DFT results

| compound | system | method | remark | impurity segregation energy from substitutional solution in bulk copper, energetically most favourable site (negative if bound) [eV] |
|---|---|---|---|---|
| Pd at the Σ9 (221)[1-10] symmetric tilt grain boundary in fcc Cu | one solute atom per 0.77 nm² | GGA-PBEsol | the same calculation in r2SCAN missed its lab check | -0.09 |